Relaxed structures from a DFT study of a Si vacancy near the interface of nitrided SiO2 on the polar faces of 4H-SiC

They can include metastable forms and reference structures, such as a clean host or a free molecule. Learned potentials proposed many of the starting structures, and made any amorphous part.

A periodic cell (C83H3N13O62Si121, charge -3, net moment 1 μB), relaxed in r2SCAN:
282
Lattice="11.0972 0 0 -0.4268 11.089 0 -0.4669 -0.38 26.8402" pbc="T T T"
C 7.99 0.703 0.536
C 2.03 2.061 0.71
C 3.291 7.29 0.695
C 0.212 7.951 0.685
C 10.132 2.942 0.792
C 6.341 6.521 0.757
N 5.008 1.379 0.91
C 1.218 5.061 0.855
N 8.378 8.787 0.878
N 5.409 9.565 0.857
N 2.453 10.25 0.93
N 10.547 10.972 0.886
N 7.096 3.612 0.957
N 4.196 4.287 0.961
N 9.253 5.828 0.992
Si 9.733 1.135 1.315
Si 5.03 7.856 1.296
Si 1.999 8.553 1.339
Si 10.049 9.29 1.304
Si 7.107 10.005 1.263
Si 1.58 0.324 1.367
Si 6.682 1.906 1.353
Si 3.763 2.591 1.369
Si 0.767 3.336 1.43
Si 8.777 4.14 1.435
Si 5.844 4.779 1.44
Si 2.947 5.516 1.432
Si 8.051 7.079 1.411
Si 4.143 10.759 1.368
Si -0.155 6.253 1.469
C 1.582 0.379 3.24
C 9.685 1.136 3.204
C 6.713 1.858 3.23
C 3.716 2.593 3.25
C 4.997 7.775 3.198
C 1.997 8.498 3.223
C 10.129 9.24 3.202
C 7.132 10.031 3.178
C 4.147 10.735 3.242
C 0.749 3.337 3.283
C 8.832 4.092 3.288
C 5.858 4.832 3.295
C 2.886 5.566 3.287
C -0.116 6.29 3.307
C 7.982 7.06 3.273
Si 6.281 0.143 3.887
Si 3.291 0.87 3.898
Si 0.304 1.606 3.89
Si 8.408 2.356 3.894
Si 5.432 3.092 3.903
Si 2.457 3.831 3.919
Si 10.548 4.565 3.926
Si 7.558 5.332 3.931
Si 4.585 6.065 3.918
Si 1.594 6.787 3.917
Si 9.693 7.54 3.913
Si 6.703 8.3 3.874
Si 3.713 9.009 3.877
Si 0.725 9.74 3.882
Si 8.84 10.489 3.856
C 8.84 10.482 5.745
C 6.283 0.14 5.772
C 3.295 0.873 5.772
C 0.304 1.608 5.761
C 8.412 2.356 5.769
C 5.44 3.097 5.775
C 2.452 3.835 5.786
C 10.547 4.574 5.788
C 7.557 5.329 5.798
C 4.582 6.066 5.793
C 1.59 6.789 5.79
C 9.69 7.536 5.782
C 6.697 8.287 5.769
C 3.714 9.006 5.769
C 0.731 9.736 5.759
Si 1.585 0.368 6.415
Si 9.694 1.116 6.402
Si 6.711 1.861 6.429
Si 3.736 2.598 6.411
Si 0.733 3.337 6.407
Si 8.834 4.086 6.416
Si 5.853 4.825 6.436
Si 2.876 5.562 6.433
Si -0.126 6.306 6.424
Si 7.982 7.055 6.434
Si 4.995 7.79 6.438
Si 2.008 8.514 6.437
Si 10.124 9.258 6.423
Si 7.135 10.004 6.426
Si 4.147 10.735 6.429
C 9.69 1.117 8.25
C 1.588 0.358 8.266
C 6.71 1.865 8.304
C 3.747 2.601 8.261
C 0.729 3.342 8.258
C 8.826 4.095 8.274
C 5.846 4.824 8.311
C 2.879 5.561 8.299
C -0.131 6.31 8.286
C 7.982 7.052 8.312
C 4.992 7.785 8.317
C 2.005 8.51 8.303
C 10.127 9.257 8.283
C 7.136 9.999 8.306
C 4.15 10.735 8.295
Si 2.034 2.073 8.862
Si 10.098 2.835 8.868
Si 7.132 3.592 8.945
Si 1.161 5.087 8.904
Si 9.269 5.81 8.941
Si -0.121 -0.1 8.981
Si 8.002 0.636 8.957
Si 4.993 1.362 8.952
Si 4.138 4.312 8.965
Si 6.272 6.552 8.958
Si 3.279 7.291 8.983
Si 0.3 8.036 8.961
Si 8.432 8.785 8.966
Si 5.42 9.51 8.978
Si 2.441 10.236 9.012
C 2.094 2.258 10.64
C 10.078 2.843 10.707
C 10.842 -0.122 10.755
C 7.969 0.654 10.842
C 4.989 1.36 10.842
C 7.136 3.598 10.832
C 1.153 5.111 10.76
C 9.27 5.803 10.833
C 6.275 6.54 10.845
C 2.552 10.126 10.796
C 4.153 4.308 10.869
C 3.28 7.246 10.879
C 0.289 8.027 10.857
C 8.429 8.76 10.85
C 5.452 9.49 10.87
Si 0.723 3.315 11.165
Si 9.752 1.116 11.421
Si 6.687 1.865 11.447
Si 8.87 4.062 11.434
Si 7.991 7.051 11.442
Si 3.683 2.555 11.49
Si 5.861 4.818 11.477
Si 2.846 5.527 11.49
Si -0.117 6.3 11.483
Si 4.983 7.761 11.493
Si 1.993 8.556 11.488
Si 10.162 9.345 11.468
Si 7.148 10.003 11.46
Si 4.097 10.713 11.475
C 0.739 3.295 12.888
C 9.737 1.171 13.331
C 6.687 1.883 13.324
C 8.003 7.052 13.315
C 3.68 2.593 13.415
C 8.903 4.052 13.355
C 5.902 4.827 13.393
C 2.827 5.498 13.428
C -0.129 6.254 13.433
C 4.973 7.724 13.422
C 1.964 8.495 13.402
C 10.133 9.313 13.408
C 7.13 10.012 13.358
C 4.127 10.714 13.399
Si 0.397 1.793 13.939
Si 8.43 2.349 13.911
Si 2.205 3.731 13.903
Si -0.36 4.375 13.893
Si 7.66 5.322 13.918
Si 3.677 8.985 13.945
Si 8.843 10.558 13.938
Si 6.258 0.152 13.952
C 1.566 0.434 13.961
Si 5.417 3.117 13.984
Si 4.551 5.966 14.04
Si 9.691 7.591 13.951
Si 6.705 8.268 13.969
Si 3.281 0.867 14.112
Si 1.565 6.73 14.065
Si 0.73 9.799 14.132
C 0.722 3.378 15.204
H 6.719 8.252 15.454
O 8.43 2.201 15.568
O 7.922 5.431 15.552
O 3.503 8.876 15.585
O 8.617 10.73 15.598
N 6.373 0.406 15.715
O 3.748 0.988 15.727
O 4.565 5.687 15.701
N 9.517 7.73 15.689
N 5.444 3.12 15.765
N 1.627 6.719 15.876
N 0.748 9.325 15.901
Si 7.994 0.754 16.176
Si 5.161 1.481 16.316
H 0.714 3.395 16.296
Si 2.142 8.358 16.297
Si 8.977 6.284 16.426
Si 5.021 4.494 16.712
Si -0.602 8.697 16.733
O 10.32 5.388 16.756
Si 0.601 6.184 17.171
O 7.998 0.871 17.773
O 3.916 3.921 17.819
O 6.101 5.161 17.752
O 8.224 6.745 17.765
O 0.016 7.594 17.785
O 2.63 8.293 17.837
O 9.754 9.607 17.876
O 5.041 1.558 17.956
Si 6.872 6.341 18.518
O 1.158 5.586 18.621
Si 4.033 2.582 18.726
O 5.96 7.675 18.692
O 0.284 0.618 18.825
O 2.568 1.922 18.925
Si 10.011 10.437 19.218
Si 7.649 0.385 19.25
Si 2.484 8.795 19.336
O 6.051 10.341 19.315
O 2.062 10.356 19.326
Si 1.748 0.692 19.517
Si 5.545 8.842 19.727
O 9.017 -0.24 19.816
O 7.419 5.822 19.953
Si 0.681 6.35 19.999
O 3.959 8.785 20.008
O 7.408 1.721 20.137
O 10.136 6.21 20.131
O 1.455 7.797 20.116
O 4.593 2.83 20.228
O -0.377 9.786 20.575
Si 8.796 5.518 20.742
O 8.917 3.887 20.855
O 1.465 0.831 21.132
O 6.242 8.455 21.134
Si 7.912 2.701 21.328
O 1.174 5.625 21.385
Si 5.117 2.615 21.728
Si 0.227 10.672 21.808
O 6.542 3.375 21.901
O 5.428 1.069 22.14
O 8.572 6.115 22.224
O 7.62 10.414 22.174
O 8.646 1.837 22.494
Si 6.617 9.202 22.494
O 10.549 0.08 22.753
O 3.99 3.113 22.762
O 1.265 9.906 22.797
Si 8.99 0.335 22.997
Si 1.281 5.775 22.981
O 5.32 9.809 23.239
O 2.33 6.921 23.432
O 7.331 8.149 23.447
Si 5.289 0.238 23.521
O 1.831 4.373 23.547
Si 7.729 6.596 23.49
O 6.396 5.692 23.664
O -0.105 6.122 23.727
O 3.73 0.221 23.869
Si 3.182 3.661 24.038
Si 2.04 10.36 24.152
O 8.647 0.017 24.567
O 4.582 7.315 24.646
O 6.16 0.866 24.754
O 4.196 4.682 24.776
Si 5.292 5.865 24.824
O 8.634 6.53 24.806
Si 2.986 7.519 24.776
O 2.575 9.056 24.916
O 1.508 0.135 25.113
O 2.647 2.53 25.06
Si 10.126 6.048 25.096
O -0.051 2.159 25.2
O 8.276 2.367 25.335
O 9.982 4.463 25.444
Si 7.614 0.862 25.514
Si 1.423 1.652 25.687
Si 9.738 2.908 25.824
O 2.542 6.701 26.109
O -0.285 7.149 26.106
O 6.121 5.888 26.197
H 0.8 4.688 26.606

A periodic cell (C83H3N13O62Si121, charge -2), relaxed in r2SCAN:
282
Lattice="11.0972 0 0 -0.4268 11.089 0 -0.4669 -0.38 26.8402" pbc="T T T"
C 7.989 0.708 0.536
C 2.028 2.065 0.71
C 3.289 7.294 0.693
C 0.211 7.955 0.683
C 10.131 2.946 0.792
C 6.341 6.525 0.755
N 5.007 1.384 0.912
C 1.217 5.065 0.856
N 8.376 8.792 0.879
N 5.408 9.571 0.859
N 2.452 10.255 0.932
N 10.545 10.977 0.888
N 7.095 3.616 0.96
N 4.195 4.292 0.963
N 9.252 5.832 0.996
Si 9.731 1.14 1.31
Si 6.682 1.91 1.349
Si 5.029 7.86 1.289
Si 1.997 8.557 1.334
Si 10.047 9.295 1.298
Si 7.106 10.011 1.258
Si 1.579 0.329 1.363
Si 3.761 2.595 1.364
Si 0.766 3.34 1.426
Si 8.777 4.144 1.431
Si 5.843 4.784 1.436
Si 2.946 5.521 1.428
Si 8.05 7.083 1.407
Si 4.141 10.764 1.363
Si -0.156 6.258 1.466
C 1.58 0.384 3.24
C 9.684 1.14 3.204
C 6.713 1.863 3.231
C 3.716 2.598 3.25
C 4.995 7.78 3.196
C 1.995 8.503 3.223
C 10.127 9.245 3.202
C 7.131 10.035 3.178
C 4.145 10.739 3.241
C 0.747 3.342 3.284
C 8.831 4.096 3.289
C 5.857 4.837 3.295
C 2.885 5.571 3.287
C -0.117 6.295 3.308
C 7.981 7.064 3.273
Si 8.839 10.493 3.849
Si 6.28 0.148 3.881
Si 3.289 0.875 3.891
Si 0.302 1.611 3.884
Si 8.408 2.361 3.889
Si 5.431 3.097 3.898
Si 2.456 3.836 3.914
Si 10.547 4.57 3.922
Si 7.557 5.336 3.926
Si 4.584 6.07 3.912
Si 1.593 6.792 3.911
Si 9.691 7.544 3.908
Si 6.701 8.305 3.867
Si 3.712 9.013 3.87
Si 0.724 9.745 3.875
C 8.838 10.487 5.746
C 6.28 0.146 5.772
C 3.293 0.879 5.771
C 0.302 1.613 5.762
C 8.412 2.36 5.771
C 5.44 3.103 5.774
C 2.451 3.841 5.786
C 10.546 4.579 5.788
C 7.557 5.333 5.799
C 4.58 6.071 5.792
C 1.588 6.795 5.791
C 9.688 7.541 5.783
C 6.695 8.291 5.768
C 3.712 9.012 5.768
C 0.728 9.742 5.759
Si 1.583 0.376 6.401
Si 9.692 1.12 6.394
Si 6.71 1.868 6.423
Si 3.737 2.605 6.404
Si 0.733 3.343 6.403
Si 8.834 4.092 6.412
Si 5.852 4.831 6.43
Si 2.875 5.567 6.426
Si -0.128 6.31 6.418
Si 7.98 7.059 6.427
Si 4.993 7.794 6.429
Si 2.006 8.519 6.426
Si 10.12 9.262 6.413
Si 7.132 10.008 6.417
Si 4.144 10.74 6.418
C 1.587 0.373 8.266
C 9.691 1.119 8.252
C 6.711 1.871 8.304
C 3.752 2.609 8.257
C 0.728 3.348 8.258
C 8.827 4.099 8.275
C 5.845 4.831 8.311
C 2.876 5.567 8.297
C -0.133 6.315 8.286
C 7.98 7.057 8.311
C 4.99 7.79 8.314
C 2.002 8.517 8.304
C 10.123 9.26 8.284
C 7.13 10.005 8.303
C 4.145 10.741 8.296
Si -0.118 -0.1 8.947
Si 7.999 0.641 8.947
Si 4.995 1.374 8.946
Si 2.042 2.098 8.872
Si 10.1 2.843 8.867
Si 7.131 3.6 8.942
Si 1.16 5.092 8.903
Si 9.267 5.814 8.938
Si 4.137 4.322 8.962
Si 6.27 6.558 8.954
Si 3.279 7.293 8.972
Si 0.293 8.035 8.956
Si 8.422 8.788 8.954
Si 5.416 9.514 8.965
Si 2.431 10.248 8.973
C 2.102 2.25 10.64
C 10.087 2.85 10.711
C 10.836 -0.138 10.753
C 7.986 0.653 10.838
C 4.996 1.377 10.841
C 7.138 3.608 10.832
C 1.152 5.118 10.76
C 9.266 5.81 10.834
C 6.272 6.556 10.844
C 8.413 8.78 10.845
C 2.537 10.13 10.799
C 4.151 4.334 10.868
C 3.274 7.273 10.874
C 0.277 8.023 10.86
C 5.423 9.502 10.864
Si 0.744 3.31 11.163
Si 9.758 1.147 11.444
Si 8.87 4.069 11.438
Si 7.988 7.056 11.446
Si 6.697 1.881 11.451
Si 3.67 2.574 11.485
Si 5.861 4.83 11.482
Si 2.838 5.537 11.494
Si -0.124 6.291 11.491
Si 4.979 7.768 11.499
Si 1.967 8.538 11.514
Si 10.15 9.321 11.493
Si 7.135 10.016 11.466
Si 4.106 10.751 11.498
C 0.742 3.3 12.889
C 9.74 1.177 13.338
C 6.688 1.891 13.324
C 7.999 7.06 13.315
C 3.678 2.602 13.413
C 8.903 4.057 13.357
C 5.901 4.835 13.394
C 2.824 5.508 13.43
C -0.133 6.257 13.439
C 4.968 7.732 13.423
C 1.957 8.5 13.408
C 10.126 9.316 13.414
C 7.121 10.02 13.358
C 4.122 10.725 13.402
C 1.564 0.433 13.95
Si 0.398 1.804 13.949
Si 8.427 2.358 13.921
Si 2.206 3.737 13.905
Si -0.362 4.377 13.897
Si 7.658 5.328 13.923
Si 8.833 10.563 13.946
Si 6.256 0.164 13.961
Si 5.415 3.127 13.99
Si 4.548 5.971 14.047
Si 9.684 7.59 13.964
Si 6.7 8.274 13.974
Si 3.673 8.991 13.951
Si 3.282 0.882 14.117
Si 1.56 6.731 14.081
Si 0.723 9.798 14.15
C 0.724 3.375 15.208
H 6.713 8.262 15.458
O 8.429 2.203 15.572
O 7.925 5.436 15.552
O 3.492 8.89 15.585
O 8.607 10.736 15.598
N 6.365 0.415 15.716
O 3.74 0.997 15.726
O 4.561 5.692 15.702
N 9.509 7.737 15.693
N 5.439 3.128 15.765
N 1.626 6.73 15.881
N 0.74 9.332 15.903
Si 7.986 0.759 16.189
Si 5.153 1.492 16.324
H 0.714 3.391 16.299
Si 2.137 8.369 16.312
Si 8.978 6.287 16.434
Si 5.019 4.502 16.721
O 10.327 5.395 16.745
Si -0.613 8.706 16.743
Si 0.601 6.192 17.182
O 6.103 5.171 17.749
O 7.986 0.875 17.78
O 3.913 3.927 17.82
O 8.227 6.745 17.77
O 0.013 7.602 17.784
O 2.625 8.31 17.845
O 9.744 9.616 17.878
O 5.034 1.566 17.958
Si 6.873 6.346 18.528
O 1.159 5.594 18.624
Si 4.03 2.591 18.738
O 5.967 7.683 18.693
O 0.295 0.614 18.816
O 2.568 1.93 18.932
Si 10.014 10.444 19.223
Si 7.647 0.392 19.266
O 6.053 10.345 19.325
O 2.074 10.365 19.343
Si 2.487 8.802 19.352
Si 1.75 0.697 19.527
Si 5.55 8.844 19.736
O 9.023 -0.223 19.82
O 7.422 5.82 19.956
Si 0.683 6.351 20.012
O 3.964 8.78 20.013
O 7.407 1.733 20.142
O 10.139 6.212 20.132
O 1.454 7.8 20.119
O 4.599 2.843 20.231
O -0.374 9.79 20.574
Si 8.798 5.523 20.751
O 8.92 3.894 20.868
O 1.455 0.839 21.137
O 6.249 8.452 21.139
Si 7.913 2.708 21.338
O 1.179 5.624 21.39
Si 5.118 2.624 21.735
Si 0.225 10.674 21.813
O 6.544 3.382 21.91
O 5.425 1.076 22.14
O 8.572 6.133 22.226
O 7.616 10.42 22.173
O 8.648 1.84 22.499
Si 6.615 9.206 22.5
O 10.547 0.075 22.758
O 3.986 3.122 22.764
O 1.268 9.909 22.797
Si 8.988 0.336 23
Si 1.284 5.778 22.987
O 5.314 9.814 23.236
O 2.334 6.924 23.433
Si 5.285 0.242 23.52
Si 7.727 6.606 23.494
O 7.329 8.159 23.459
O 1.829 4.378 23.559
O 6.395 5.7 23.664
O -0.105 6.129 23.727
O 3.727 0.227 23.872
Si 3.183 3.666 24.044
Si 2.039 10.363 24.154
O 8.645 0.019 24.569
O 4.584 7.32 24.66
O 6.157 0.869 24.755
O 4.198 4.685 24.783
Si 5.293 5.869 24.825
O 8.633 6.534 24.811
Si 2.987 7.524 24.778
O 2.573 9.06 24.921
O 1.507 0.137 25.116
O 2.649 2.533 25.066
Si 10.125 6.054 25.094
O -0.052 2.163 25.2
O 8.273 2.372 25.338
O 9.983 4.469 25.448
Si 7.612 0.867 25.509
Si 1.423 1.655 25.683
Si 9.736 2.913 25.82
O 2.536 6.705 26.11
O -0.285 7.152 26.108
O 6.126 5.888 26.199
H 0.798 4.692 26.607

A periodic cell (C83H3N13O62Si121, charge +1, net moment 1 μB), relaxed in r2SCAN:
282
Lattice="11.0972 0 0 -0.4268 11.089 0 -0.4669 -0.38 26.8402" pbc="T T T"
C 7.975 0.69 0.55
C 2.016 2.047 0.72
C 3.273 7.278 0.703
C 0.196 7.934 0.694
C 10.119 2.928 0.803
C 6.33 6.501 0.762
N 4.992 1.364 0.937
C 1.203 5.045 0.875
N 8.361 8.773 0.898
N 5.391 9.555 0.878
N 10.531 10.958 0.907
N 7.083 3.594 0.984
N 4.18 4.27 0.987
N 9.238 5.81 1.019
N 2.436 10.237 0.953
Si 9.717 1.124 1.31
Si 5.014 7.84 1.283
Si 1.98 8.538 1.34
Si 10.034 9.275 1.298
Si 7.09 9.996 1.256
Si 1.564 0.313 1.363
Si 6.669 1.888 1.355
Si 3.743 2.574 1.37
Si 0.753 3.318 1.431
Si 8.766 4.121 1.436
Si 5.829 4.763 1.442
Si 2.932 5.502 1.433
Si 8.036 7.062 1.409
Si 4.124 10.746 1.369
Si -0.17 6.235 1.472
C 9.67 1.12 3.222
C 4.979 7.759 3.206
C 1.978 8.485 3.242
C 10.112 9.224 3.219
C 7.112 10.015 3.193
C 1.562 0.365 3.261
C 6.694 1.842 3.253
C 3.697 2.575 3.274
C 0.734 3.318 3.304
C 8.821 4.073 3.309
C 5.842 4.812 3.312
C 2.868 5.55 3.307
C -0.131 6.272 3.33
C 7.966 7.041 3.288
C 4.124 10.721 3.263
Si 8.821 10.472 3.842
Si 6.258 0.126 3.883
Si 3.268 0.855 3.905
Si 0.286 1.591 3.889
Si 8.392 2.338 3.89
Si 5.409 3.074 3.907
Si 2.44 3.815 3.922
Si 10.537 4.544 3.931
Si 7.543 5.311 3.924
Si 4.57 6.049 3.909
Si 1.579 6.775 3.917
Si 9.677 7.522 3.907
Si 6.684 8.282 3.86
Si 3.696 8.993 3.87
Si 0.708 9.725 3.878
C 6.252 0.123 5.792
C 3.262 0.857 5.816
C 0.282 1.592 5.793
C 8.395 2.335 5.791
C 5.41 3.075 5.803
C 2.435 3.82 5.813
C 10.543 4.548 5.819
C 7.545 5.303 5.809
C 4.568 6.048 5.801
C 1.578 6.783 5.815
C 9.674 7.517 5.8
C 6.679 8.264 5.773
C 3.696 8.992 5.786
C 0.708 9.723 5.788
C 8.816 10.463 5.757
Si 1.55 0.353 6.412
Si 9.669 1.091 6.378
Si 6.687 1.845 6.415
Si 3.705 2.585 6.433
Si 0.733 3.314 6.426
Si 8.823 4.067 6.407
Si 5.837 4.806 6.423
Si 2.866 5.552 6.421
Si -0.136 6.288 6.413
Si 7.962 7.029 6.413
Si 4.979 7.769 6.418
Si 1.997 8.508 6.435
Si 10.096 9.241 6.395
Si 7.104 9.981 6.398
Si 4.117 10.715 6.428
C 1.528 0.341 8.332
C 9.655 1.09 8.277
C 6.689 1.851 8.308
C 3.705 2.582 8.325
C 0.742 3.305 8.327
C 8.823 4.069 8.286
C 5.835 4.801 8.317
C 2.87 5.554 8.304
C -0.137 6.292 8.294
C 7.965 7.019 8.31
C 4.978 7.764 8.314
C 10.086 9.228 8.31
C 7.099 9.977 8.295
C 4.106 10.721 8.338
C 1.995 8.521 8.351
Si 7.95 0.609 8.92
Si 10.092 2.822 8.862
Si 7.124 3.579 8.937
Si 1.163 5.077 8.897
Si 9.263 5.787 8.929
Si 6.255 6.528 8.943
Si 0.287 8.006 8.944
Si 8.372 8.744 8.922
Si 5.392 9.482 8.947
Si 10.482 10.948 8.89
Si 4.989 1.359 8.953
Si 2.026 2.022 8.962
Si 4.131 4.315 8.959
Si 3.275 7.276 8.963
Si 2.392 10.258 9.015
C 10.115 2.772 10.711
C 7.977 0.601 10.815
C 5.016 1.369 10.846
C 7.153 3.586 10.834
C 1.177 5.072 10.755
C 9.284 5.779 10.833
C 6.268 6.535 10.841
C 0.274 8.046 10.849
C 8.385 8.765 10.813
C 5.39 9.477 10.848
C 2.075 1.881 10.864
C 4.142 4.326 10.867
C 3.26 7.304 10.869
C 2.339 10.384 10.969
Si 0.766 3.264 11.163
Si 9.676 1.099 11.404
Si 8.882 4.038 11.445
Si 7.987 7.021 11.435
Si 10.07 9.262 11.435
Si 6.713 1.871 11.452
Si 3.732 2.588 11.496
Si 5.872 4.812 11.489
Si 2.845 5.55 11.503
Si -0.112 6.258 11.497
Si 4.979 7.747 11.501
Si 1.971 8.557 11.506
Si 7.093 9.979 11.458
Si 4.148 10.747 11.486
C 2.009 0.502 11.654
C 0.768 3.343 12.875
C 1.704 0.439 13.271
C 9.78 1.132 13.282
C 6.723 1.877 13.315
C 8.023 7.056 13.29
C 10.142 9.342 13.323
C 7.13 9.998 13.34
C 3.739 2.627 13.389
C 8.935 4.039 13.356
C 5.935 4.833 13.402
C 2.844 5.508 13.439
C -0.102 6.253 13.444
C 4.987 7.719 13.42
C 1.995 8.49 13.367
C 4.183 10.715 13.361
Si 0.427 1.815 13.822
Si 8.447 2.346 13.908
Si 2.25 3.735 13.902
Si -0.343 4.37 13.915
Si 7.695 5.33 13.928
Si 9.706 7.59 13.93
Si 3.715 8.992 13.931
Si 8.823 10.542 13.931
Si 6.29 0.156 13.963
Si 3.397 0.901 13.995
Si 5.467 3.133 14.012
Si 6.719 8.253 13.976
Si 0.766 9.777 13.986
Si 4.574 5.961 14.068
Si 1.594 6.748 14.091
C 0.774 3.247 15.187
O 8.463 2.164 15.54
O 8.002 5.472 15.533
H 6.736 8.244 15.456
O 3.513 8.979 15.549
O 3.668 0.971 15.626
N 9.528 7.829 15.631
O 8.586 10.729 15.562
N 6.337 0.413 15.701
O 4.571 5.674 15.702
N 0.75 9.505 15.748
N 5.422 3.104 15.768
N 1.66 6.855 15.858
Si 7.964 0.748 16.199
Si 5.084 1.465 16.311
H 0.755 3.192 16.276
Si 2.142 8.509 16.279
Si 9.025 6.367 16.417
Si 5.052 4.502 16.747
O 10.403 5.498 16.67
Si -0.605 8.85 16.659
Si 0.64 6.32 17.176
O 6.176 5.195 17.696
O 8.262 6.817 17.736
O 0.049 7.758 17.683
O 7.958 0.883 17.773
O 3.961 3.944 17.846
O 2.57 8.535 17.809
O 9.785 9.757 17.795
O 4.917 1.518 17.922
Si 6.917 6.377 18.513
O 1.178 5.718 18.599
O 5.993 7.698 18.67
O 0.318 0.68 18.826
Si 4.026 2.604 18.776
O 2.535 2.032 18.999
Si 10.041 10.502 19.21
Si 7.651 0.402 19.283
O 6.056 10.358 19.315
Si 2.486 8.905 19.368
O 2.121 10.476 19.437
Si 1.741 0.783 19.605
Si 5.564 8.852 19.729
O 9.032 -0.229 19.791
O 7.474 5.829 19.916
Si 0.705 6.413 20.033
O 3.974 8.78 19.967
O 7.441 1.754 20.137
O 10.164 6.244 20.117
O 1.451 7.874 20.085
O 4.668 2.822 20.23
O -0.35 9.826 20.541
Si 8.83 5.537 20.753
O 8.953 3.909 20.868
O 6.246 8.454 21.131
O 1.397 0.9 21.197
Si 7.949 2.722 21.349
O 1.215 5.682 21.389
Si 5.157 2.623 21.757
Si 0.214 10.679 21.83
O 6.578 3.389 21.922
O 5.458 1.075 22.154
O 8.576 6.151 22.216
O 7.582 10.443 22.155
O 8.684 1.841 22.498
Si 6.606 9.211 22.497
O 10.522 0.009 22.781
O 4.01 3.118 22.766
O 1.275 9.907 22.785
Si 8.973 0.326 23.002
Si 1.306 5.784 22.997
O 5.301 9.802 23.239
O 7.341 8.174 23.45
Si 5.279 0.233 23.526
O 1.844 4.368 23.529
Si 7.729 6.619 23.489
O 2.357 6.921 23.455
O 6.393 5.718 23.667
O -0.089 6.116 23.735
O 3.718 0.232 23.86
Si 3.192 3.661 24.039
Si 2.039 10.359 24.15
O 8.62 0.009 24.57
O 4.591 7.322 24.73
O 6.132 0.855 24.78
O 4.196 4.684 24.791
Si 5.298 5.863 24.836
O 8.637 6.534 24.805
Si 2.992 7.528 24.802
O 2.574 9.064 24.934
O 1.506 0.13 25.12
O 2.643 2.539 25.074
Si 10.125 6.044 25.09
O -0.061 2.153 25.213
O 8.258 2.362 25.355
Si 7.593 0.857 25.509
O 9.973 4.464 25.468
Si 1.42 1.649 25.676
Si 9.725 2.904 25.82
O 2.509 6.704 26.128
O -0.294 7.132 26.127
O 6.135 5.846 26.216
H 0.78 4.671 26.624
